DFT results

SiO$_2$ on Si$_{0.5}$Ge$_{0.5}$(001) with the in-plane lattice parameter of the Si$_{0.5}$Ge$_{0.5}$ fixed to that of Si, Si dangling bond (backed by two Si and one Ge, a model of the Pb1 centre) near the interface, 1.0 Å into the Si0.5Ge0.5 from interface 1, total charge -1, reaction: Si-H → bare Si + H in a nearby bond
functional: DFT (r2SCAN)
remark: one path at one site in one model; the bonds that change differ from those named; only H's modes are counted; the same calculation in HSE06 missed its lab check
ZPE correction to the forward barrier (H): -0.121 eV
ZPE correction to the forward barrier (D): -0.086 eV
ΔZPE of the reverse barrier with hydrogen: -0.105 eV
ΔE$_{ZPE}$,rev (D): -0.074 eV
ΔZPE of reaction for H: -0.016 eV
reaction ZPE change, products minus reactants, with D: -0.011 eV

an O vacancy near the interface of SiO2 on Si0.75Ge0.25(001) strained to Si, 0.9 Å into the Si0.75Ge0.25 from interface 1, total charge 0, reaction: Si-Si + H2O → Si-OH + H-Si
functional: DFT (r2SCAN)
remark: one path at one site in one model; the bonds that change differ from those named; the reactants have a lower arrangement; only H's modes are counted, with one too many at the saddle; not checked against measurements
ZPE correction to the forward barrier (H): -0.060 eV
ZPE correction to the forward barrier (D): -0.042 eV
ΔZPE of the reverse barrier with hydrogen: 0.045 eV
ΔE$_{ZPE}$,rev (D): 0.032 eV

ordinary near-interfacial Si-Si bond in atomistic model 2 of SiO$_2$ on a Si(001) substrate, 1.9 Å into the Si from interface 1, total charge +1, reaction: Si-H-Si → Si-Si + H on a nearby anion
functional: DFT (r2SCAN)
remark: one path at one site in one model; the products have a lower arrangement; only H's modes are counted; not checked against measurements
ZPE correction to the forward barrier (H): -0.062 eV
ZPE correction to the forward barrier (D): -0.044 eV
ΔZPE of the reverse barrier with hydrogen: -0.173 eV
ΔE$_{ZPE}$,rev (D): -0.122 eV
ΔZPE of reaction for H: 0.111 eV
reaction ZPE change, products minus reactants, with D: 0.079 eV

O vacancy near the interface of monoclinic HfO$_2$ with its (001) face on amorphous SiO$_2$, 0.8 Å into the monoclinic HfO2 from interface 2, total charge +2, reaction: H in the O vacancy + H on a nearby anion → the vacancy + H2
functional: DFT (r2SCAN)
remark: one path at one site in one model; only H's modes are counted; not checked against measurements
ZPE correction to the forward barrier (H): -0.103 eV
ZPE correction to the forward barrier (D): -0.073 eV
ΔZPE of the reverse barrier with hydrogen: -0.029 eV
ΔE$_{ZPE}$,rev (D): -0.020 eV
ΔZPE of reaction for H: -0.074 eV
reaction ZPE change, products minus reactants, with D: -0.053 eV